Calculated properties

Task: estimate the r2SCAN molecular dynamics result for the recoil ejection of SiBr from the surface of (100) face of silicon, 2×1 reconstructed and covered with one hydrogen per dimer atom, after 5.1 hydrogen atoms per square nanometer are swapped for bromine (kick along the outward normal to the group SiBr as a whole, which has 3 Si-Si bonds to the surface and whose Si lies 2.08 Å below the highest atom, 1.18 nm² cell at 0 K) (remark: this method missed its lab check on differences between elements' cohesive energies; a weaker kick already tears the group apart; the threshold for a recoil of one of its atoms alone could be quite different).
Answer: threshold recoil energy 17.1 eV and ratio of the threshold recoil energy to the frozen-atom removal energy 2.74

Task: estimate the r2SCAN molecular dynamics result for the recoil ejection of Mo from the surface of initially clean Mo(100) with 5.1 N atoms added per nm² (kick along the outward normal to the Mo atom, which has 9 Mo-Mo and 2 Mo-N bonds to the surface and lies 0.44 Å below the highest atom, 0.79 nm² cell at 0 K) (remark: this method missed its lab check on differences between elements' cohesive energies).
Answer: threshold recoil energy 7.39 eV and ratio of the threshold recoil energy to the frozen-atom removal energy 0.97